Simulation summary

Within r²SCAN, W interfacial diffusion along the coincidence boundary between Ir(111) and 3C-SiC(111) terminated by Si (near-coincidence 4:3 cell, rotated through 30°, SiC layer under 1.9% and 1.9% in-plane strain) (remark: this method missed its lab check; an idealized interface) is found to have an energy of substitutional W relative to the lowest-energy W configuration there of 0.00 eV and a substitutional tungsten–iridium vacancy pair energy relative to the most stable tungsten state there of 1.24 eV.